Computed values

r2SCAN run on O vacancy near the interface of monoclinic HfO2(001) on amorphous SiO2, interface 1, 0.2 Å deep in the monoclinic HfO2 (remark: one site in one model; the defect moves or rebonds away from this site; the same calculation in HSE06 missed its lab check) finished: trap energy above the monoclinic HfO2 valence band, +2/0 transition = 3.39 eV